Calculated properties

With PBE+D3(BJ), we obtain for InLi3 (#225) (remark: without LO-TO splitting) a highest zone-center phonon frequency of 380 cm⁻¹.